Computed values

formula & symmetry & system & functional & remark & result \\
\hline
Hf2TaNbC4 & R-3m & neutral Nb vacancy, 32-atom cell & r2SCAN & - & electronic density of states near the Fermi level (within about 0.4 eV) 0.232 states/eV per atom \\
Ca$_{2}$Au$_{2}$AsSb & No. 156 & neutral Sb vacancy (V$_{\mathrm{Sb}}$), periodic cell with 24 atoms & HSE06 & - & electronic density of states near the Fermi level (within about 0.4 eV) 0.079 states/eV per atom \\
MnPtNi4 & P2/m & - & r2SCAN & - & electronic density of states near the Fermi level (within about 0.4 eV) 0.784 states/eV per atom; spin polarization P close to the Fermi level -52.14 %; Hill shear modulus 96.59 GPa; E$_{Hill}$ 249.1 GPa; maximum site-projected spin moment 3.813 μB; isotropic Poisson ratio (VRH) 0.290 \\
EuCuSb & P63/mmc & neutral Sb-on-Cu antisite, 24-atom cell & HSE12 & doubtful & electronic density of states near the Fermi level (within about 0.4 eV) 0.120 states/eV per atom \\
Zr$_{2}$ZnIn & No. 123 & neutral native In interstitial (In$_{\mathrm{i}}$), periodic cell with 32 atoms & HSE06 & doubtful: a label or description may not fit the structure that was computed & electronic density of states near the Fermi level (within about 0.4 eV) 0.596 states/eV per atom \\
MgAu$_{5}$Al & No. 123 & - & PBEsol & - & electronic density of states near the Fermi level (within about 0.4 eV) 0.287 states/eV per atom \\
ordered Sc$_{4}$Se$_{0.5}$S$_{2.5}$ & No. 71 & - & PBEsol & - & electronic density of states near the Fermi level (within about 0.4 eV) 0.553 states/eV per atom; excess enthalpy over a mechanical mixture of Cmmm Sc$_{4}$S$_{3}$ and Cmmm Sc$_{4}$Se$_{3}$ 2.577 meV/atom \\
Co$_{4}$BC & No. 43 & - & optB88-vdW & - & electronic density of states near the Fermi level (within about 0.4 eV) 1.101 states/eV per atom \\
Hf$_{3}$ZrTi$_{2}$Ag$_{6}$ & No. 35 & - & r2SCAN & - & electronic density of states near the Fermi level (within about 0.4 eV) 0.531 states/eV per atom; Hill shear modulus 53.61 GPa; E$_{Hill}$ 140.6 GPa; excess enthalpy over a mechanical mixture of P4mm HfZrAg$_{2}$ and P4mm HfTiAg$_{2}$ 8.126 meV/atom; isotropic Poisson ratio (VRH) 0.311; polycrystalline longitudinal sound velocity 4.381 km/s \\
Y$_{2}$PTe & No. 166 & - & r²SCAN+SOC & - & electronic density of states near the Fermi level (within about 0.4 eV) 0.347 states/eV per atom \\
InAl$_{5}$ & No. 10 & - & vdW-DF-cx & doubtful & electronic density of states near the Fermi level (within about 0.4 eV) 0.363 states/eV per atom \\
YWO$_{4}$ & No. 15 & Ba substituting for Y (Ba$_{\mathrm{Y}}$), site fraction 1/4 & r2SCAN & - & electronic density of states near the Fermi level (within about 0.4 eV) 0.278 states/eV per atom \\